When MoBr4 adsorbed on the Mo(110) surface precovered with 10.7 × 10^14 Si atoms/cm² (1.12 nm² surface supercell) is calculated with r2SCAN+rVV10//rev-vdW-DF2 (remark: the same calculation in rev-vdW-DF2 missed its lab check on clean surfaces), the adsorbate binding energy (negative = attractive) is -2.58 eV.
We ran r2SCAN+rVV10//rev-vdW-DF2 on CH3CH2OH adsorbed on Ir(111) precovered with 7.8 CO per nm² (1.03 nm² cell) (remark: the same calculation in rev-vdW-DF2 missed its lab check on clean surfaces; the layer rearranges into a higher form than its reference, and a lower one may exist) and found that its adsorbate binding energy (negative = attractive) is -0.81 eV and its shift in adsorption energy vs. the clean surface (positive if weaker) is 0.19 eV.